Computed values

| Crystal | Symmetry | System | Functional | Principal ¹³C hyperfine coupling constant of smallest magnitude [MHz] | A(¹³C) principal value (second largest in magnitude) [MHz] | ¹³C hyperfine principal value Azz (largest in magnitude) [MHz] | Core contribution to A_iso(¹³C) [MHz] |
|---|---|---|---|---|---|---|---|
| 4H-silicon carbide | P63mc | C(i)-F(i) complex, 4H polytype, charge -2, spin 1/2, about Cs symmetry, nucleus: C with 4 Si at 1.86 to 1.95 Å, 2.74 Å from the atom with the most spin, mean of 2 alike | HSE06 | 10.3 | 10.4 | 14.6 | -1.00 |